cubic CaMg3Se4 (space group #221) by DFT-r2SCAN -> formation energy from the elements -1.6 eV per atom
monoclinic Se4TiZr (space group #10), Bi-on-Se substitution (next to 2 Ti and 1 Zr), 6.25% Bi doping, -1.5% biaxial strain in the (100) plane by PBE+D3(BJ) -> density of states within about 0.4 eV of the Fermi energy 0.430 states/eV per atom
monoclinic CoGePtSi (001) (space group #4), film thickness 5.5 Å by DFT-PBEsol -> γ_surf 1.1 J/m²
rhombohedral Al4CuPt3 (space group #146), Sn-on-Al substitution (next to 1 Cu and 6 Pt), 25% Sn-doped by DFT-r2SCAN -> density of states within about 0.4 eV of the Fermi energy 0.267 states/eV per atom
monoclinic SbScSeTe2 (space group #8), two-dimensional structure, 1-layer by PBE+D3(BJ) -> IP 4.7 eV
Na2Te (space group Fm-3m), (110) surface, 12.9 Å film by DFT-PBE -> γ_surf 0.3 J/m²
orthorhombic CsF2K3O6P2 (space group #31) by SevenNet-0 (machine-learned potential) (remark: doubtful: the cell and its end members may not have kept one structure) -> enthalpy of mixing ΔH_mix from the Pnma end members K2PO3F and Cs2PO3F 16.77 meV/atom
TiCrO4 (space group Pmn21), (100) surface, 5.8 Å film by PET-OMat-S (machine-learned potential) -> γ_surf 0.9 J/m²
orthorhombic Cr2Si6Ti (001) (space group #21), film thickness 12.7 Å by DFT-PBE (remark: doubtful) -> γ_surf 1.9 J/m²
Si2GeSn (space group P-4m2), neutral Ge vacancy, 32-atom cell by DFT-PBEsol -> theoretical highest occupied to lowest unoccupied eigenvalue gap 0.000 eV
cubic Al16Co7Zr6 (space group #225), neutral Co vacancy (site 1 of 2), pure-element reservoirs, 29-atom supercell by DFT-PBEsol -> formation energy E_f 1.8 eV
orthorhombic TiSi (titanium monosilicide) (space group #65), (100) slab, film thickness 5.4 Å by DFT-PBE -> work function φ 4.0 eV